Calculated properties

Calculations on the aqueous cleavage of the Sb-O bond of Sb(OH)2-OSb(OH)2 (a cluster model of the native oxide of a III-V compound of Sb) by F⁻ (3 added explicit waters, c(etchant) = 1 mol/L, along the associative path) with LC-ωPBE-D3(BJ)/SMD//B3LYP-D4 (remark: this method missed its lab check) yield a Gibbs energy barrier at 25 °C (largest rise from the reactants or any minimum reached first) of 68.1 kJ/mol and a log10 of the Eyring rate per bond in s⁻¹ (25 °C, 1 mol/L of etchant) of 0.9. With optB88-vdW//r²SCAN+rVV10, we obtain for a full inhibitor layer of iodoethane (bound by EtI → C2H4* + I* + ½ H2) on bare tungsten(110) (inhibitor coverage 2.7 nm⁻² (molecules), 1.48 nm² cell) (remark: r2SCAN+rVV10 missed its lab check on layers' densities and losses; the first product reacted further) a mean reaction energy per molecule of -2.69 eV and a reaction energy of putting back the most weakly held molecule of -2.36 eV. Calculations on a Ga vacancy with added 3 H near the interface of amorphous SiO2 on amorphous InGaZnO4 (model 2) (2.4 Å into the a-InGaZnO4 from interface 1) with HSE06 hybrid DFT (remark: one site in one model; one charge is only metastable; the glass itself may hold the carrier; includes a wider rearrangement of the stack; this method missed its lab check) yield a transition level above valence band of amorphous InGaZnO4 (+1/0) of -0.01 eV. With B2GP-PLYP-D3(BJ)//ωB97X-D3(BJ), we obtain for dissociative electron attachment to gas-phase GeH3Br yielding GeH3⁻ + Br (remark: not checked against measurements) a thermochemical threshold energy at 0 K of 1.97 eV. Calculations on S_i migration in orthorhombic NiSi (Pnma, no. 62) (S on the Ni site with that atom kicked out in the ground state, along the fastest diffusion direction, [010], at 1 bar S2, assuming a dilute solution and no compound formation) with PBEsol + harmonic transition-state theory on rescaled r²SCAN geometries and vibrations (remark: not checked against measurements; the small cell strains the saddle, raising its energy; the barrier within one plane is at rougher settings; one saddle of the network is mostly a move of host atoms, with an assumed prefactor; an unconverged hop may be higher; a lower path may have been missed) yield a log10 of the permeability in atoms/(m s) (100 °C) of -35.6, a log10 of the permeability in atoms/(m s) (400 °C) of -12.2 and a log10 of the permeability in atoms/(m s) (800 °C) of -1.3. With DFT (PBEsol), we obtain for Pd5 cluster adsorbed on graphene (lowest-energy isomer identified, without surface reaction) (remark: the same calculation in r2SCAN+rVV10 missed its lab check) a binding energy per atom against isolated adatoms (positive if bound) of 0.94 eV, an energy to detach one atom as an isolated adatom of 1.50 eV, an energy per atom relative to the bulk metal of 1.97 eV, a binding energy per atom against free atoms (positive if bound) of 2.48 eV and an energy to split into adsorbed clusters of 3 and 2 atoms of 2.49 eV. With ωB97M-V/SMD//B3LYP-D4, we obtain for the intermediate in the aqueous cleavage of the Si-C bond of Si(OH)3-C≡CH (a cluster model of a low-k film, as made or after a plasma) by HF (3 further explicit waters, etchant at 1 mol/L, associative path; at this point: adduct) a Si-C Wiberg bond order (bond to the leaving group) of 0.71, an intrinsic atomic orbital charge on the central Si of 1.82 e, an intrinsic atomic orbital charge on the leaving C of -0.47 e and a Si-F Wiberg bond order (new bond) of 0.47. Calculations on Si3H8 adsorbed on amorphous SiO2 with 4.1 OH per nm² (1.45 nm² cell, gas at 10 Pa) with transition-state theory on HSE06-D3(BJ)//r²SCAN+rVV10 (remark: not checked against measurements; one patch of a glass that a learned potential made; the slab has a lower form) yield a log10 of the equilibrium fractional coverage by the intact molecule, ignoring reactions (250 °C) of -5.7. Calculations on an isolated system of one neutral iodine atom and one neutral cesium atom (lowest state found, E(AB) − E(A) − E(B)) with scalar-relativistic CCSD(T) (remark: not checked against measurements) yield an interaction energy (1.4 Å apart) of 87.00 eV, an interaction energy (1.5 Å apart) of 62.92 eV, an interaction energy (1.6 Å apart) of 45.59 eV, an interaction energy (1.8 Å apart) of 24.29 eV, an interaction energy (2 Å apart) of 12.12 eV and an interaction energy (2.2 Å apart) of 4.961 eV. Calculations on the reaction GeCl4(g) → GeCl3* + Cl* (dissociative adsorption) at neighbouring atoms of two dimers in one row (bare Ge and bare Ge) on otherwise hydrogen-covered silicon (001)-(2×1) surface (cell cross-section 2.36 nm² parallel to the surface) with transition-state theory on r²SCAN+rVV10 (remark: this method missed its lab check on barriers; a lower path may exist) yield a log10 of the rate of crossing the barrier in s⁻¹ (from the gas at 1 Torr, per free site, 400 °C) of 2.6, a log10 of the rate of crossing the barrier in s⁻¹ (from the gas at 1 Torr, per free site, 600 °C) of 2.5, a log10 of the rate of crossing the barrier in s⁻¹ (from the gas at 1 Torr, per free site, 800 °C) of 2.5, a log10 of the rate of crossing the barrier in s⁻¹ (from the gas at 1 Torr, per free site, 1000 °C) of 2.5, a log10 of the rate constant of crossing the barrier in s⁻¹ (from the adsorbed state, 400 °C) of 11.1 and a log10 of the rate constant of crossing the barrier in s⁻¹ (from the adsorbed state, 600 °C) of 11.4. Calculations on the point defect C_i in cubic OsAl (Pm-3m, no. 221) with LAK + defect scattering theory (remark: not checked against measurements; spin-orbit coupling would change it) yield a residual resistivity in the dilute limit of 4.02 μΩ cm per at.%. With DFT (PBEsol), we obtain for the solute element Ru at the (110)-oriented free surface of cubic Mo (Im-3m, no. 229) ((5 4 -1) vicinal without reconstruction, 11.5 Å wide terraces separated by steps running along [1-11], Ru–Ru spacing 8.1 Å parallel to the steps) (remark: not checked against measurements) a binding energy to the step (from its best terrace site to its best step site, positive if it gathers at steps) of 0.18 eV, a change in the step energy per length (on moving the Ru from the terrace to the step) of -22 meV/Å, a log10 of the ratio of its best step site's occupancy to its best terrace site's (dilute Boltzmann estimate at 25 °C) of 3.0, a log10 of the ratio of its best step site's occupancy to its best terrace site's (dilute Boltzmann estimate at 200 °C) of 1.9 and a log10 of the ratio of its best step site's occupancy to its best terrace site's (dilute Boltzmann estimate at 400 °C) of 1.3.